First-principles data

SevenNet-l3i5 (machine-learned potential) run on HfPtO4 [I41md, No. 109] finished: B_0 = 219 GPa
MACE-MPA-0 (machine-learned potential) run on YHf2N3 [P-3m1] finished: B_0 = 227 GPa
PBEsol run on Ag4Au2TaNbS8 [P-4m2, No. 115] finished: B_0 = 33 GPa
PBEsol run on Zr2PdSi2 [Immm, No. 71] finished: B_0 = 165 GPa
PBEsol run on Na2YScSe4 [P2/m, No. 10] finished: B_0 = 44 GPa
GFN1-xTB (tight binding) run on InGa5As5Sb [P3m1] finished: B_0 = 58 GPa
PET-OMat-S (machine-learned potential) run on Ti4Ni4In2BiSb [I-4] finished: B_0 = 114 GPa
PBEsol run on Rh3PdGa2 [P2/m, No. 10] finished: B_0 = 222 GPa